Simulation summary

DFT (LDA) predicts that A15 Mo3Sn (Pm-3n) has a V/N of 15.8 A^3/atom. DFT-PBEsol predicts that CdPbS2 (I-42d) has a V/N of 25.7 A^3/atom.